Simulation summary

Na3In3SeS5 (P31m, #157) / r2SCAN / calculated Eg 2.36 eV